ordered Hf0.5Zr0.5O2 (P21/m), (010)-plane biaxial strain: -1% | WC (remark: doubtful: the differences between the cells may be largely numerical noise or rounding) | average electron effective mass: 0.81 m0
GaSiTaO6 (P42nm), under 7.5 GPa pressure | TPSS | average electron effective mass: 0.87 m0
Ba2PbTiO6 (P4/mmm), under 8 GPa pressure | vdW-DF | average electron effective mass: 0.27 m0
RbO4Cl (F-43m) | DFT (LDA) | average electron effective mass: 0.57 m0
Y3BiO4Se2 (Amm2), +1% biaxial strain in the (010) plane | DFT (LDA) | average electron effective mass: 0.99 m0
BiScO3 (R3c), (0001)-plane biaxial strain: -1.5% | LDA+SOC | average electron effective mass: 0.83 m0
antiperovskite Na3OBr | DFT-PBE | average electron effective mass: 0.30 m0
Hf3TiO8 (P4/mmm) | DFT-PBEsol (remark: doubtful) | average electron effective mass: 1.47 m0
BaSr2Hf3O9 (P-3m1), on the lattice of BaSr2Ti3O9 | DFT-PBE | average electron effective mass: 0.43 m0
ordered HfS0.5Se1.5 (P3m1) | rev-vdW-DF2 | average electron effective mass: 0.46 m0
γ-MgH2, ε_biax = +2% in the (001) plane, all other strains zero | DFT-PBEsol (remark: doubtful) | average electron effective mass: 0.42 m0
SnGeN2 (Ima2), -2.25% biaxial strain in the (001) plane, other dimensions held | vdW-DF-C09 | average electron effective mass: 0.24 m0